Calculated properties

[r²SCAN+rVV10] Fe3Ni2 (space group No. 123): mean interband contribution to Im ε between 800 and 2500 nm = 17.6, mean absorption cross section per unit volume of a small sphere in water at wavelengths from 700 to 1350 nm = 5.6 μm² per μm³, mean absorption cross section per unit volume of a small sphere in water at wavelengths from 400 to 700 nm = 13.8 μm² per μm³
[r2SCAN] Fe2MnAl (space group No. 139): mean interband contribution to Im ε between 800 and 2500 nm = 42.8, mean absorption cross section per unit volume of a small sphere in water at wavelengths from 700 to 1350 nm = 4.2 μm² per μm³, mean absorption cross section per unit volume of a small sphere in water at wavelengths from 400 to 700 nm = 13.2 μm² per μm³
[r2SCAN] NbPtGe (space group No. 62): mean interband contribution to Im ε between 800 and 2500 nm = 29.1, mean absorption cross section per unit volume of a small sphere in water at wavelengths from 700 to 1350 nm = 4.3 μm² per μm³, mean absorption cross section per unit volume of a small sphere in water at wavelengths from 400 to 700 nm = 11.8 μm² per μm³
[r2SCAN] trigonal V6C5: mean interband contribution to Im ε between 800 and 2500 nm = 48.5, mean absorption cross section per unit volume of a small sphere in water at wavelengths from 700 to 1350 nm = 4.4 μm² per μm³, mean absorption cross section per unit volume of a small sphere in water at wavelengths from 400 to 700 nm = 14.7 μm² per μm³
[r2SCAN] Rh2InSi (space group No. 59): mean interband contribution to Im ε between 800 and 2500 nm = 32.4, mean absorption cross section per unit volume of a small sphere in water at wavelengths from 700 to 1350 nm = 6.1 μm² per μm³, mean absorption cross section per unit volume of a small sphere in water at wavelengths from 400 to 700 nm = 18.3 μm² per μm³
[r2SCAN] Fe4Zn5 (space group No. 139): mean interband contribution to Im ε between 800 and 2500 nm = 27.1, mean absorption cross section per unit volume of a small sphere in water at wavelengths from 700 to 1350 nm = 5.3 μm² per μm³, mean absorption cross section per unit volume of a small sphere in water at wavelengths from 400 to 700 nm = 18.5 μm² per μm³
[r2SCAN] YNi3Si2 (space group No. 191): mean interband contribution to Im ε between 800 and 2500 nm = 21.2, mean absorption cross section per unit volume of a small sphere in water at wavelengths from 700 to 1350 nm = 8.2 μm² per μm³, mean absorption cross section per unit volume of a small sphere in water at wavelengths from 400 to 700 nm = 16.0 μm² per μm³
[r2SCAN] Ti3TaN2 (space group Cmcm): mean interband contribution to Im ε between 800 and 2500 nm = 25.6, mean absorption cross section per unit volume of a small sphere in water at wavelengths from 700 to 1350 nm = 6.1 μm² per μm³, mean absorption cross section per unit volume of a small sphere in water at wavelengths from 400 to 700 nm = 14.8 μm² per μm³